First-principles data

PBEsol predicts that Na2PdH6 (space group Fm-3m) (remark: without LO-TO splitting) has a highest phonon wavenumber at q = 0 (without LO–TO splitting) of 1963 cm^-1.